Calculated properties

1. F7K3Mg2 in I4/mmm, no. 139, -3% biaxial strain in the (001) plane: DFT-HSE06 calculated direct gap Eg,dir 9.499 eV